DFT results

YSeO3F (#14), O-site P (3-fold site), 1 in 12 by DFT-PBEsol => net spin moment of the cell 1 μB
PuMn2Si2 (#139) by DFT-HSE06 => calculated band gap 0.00 eV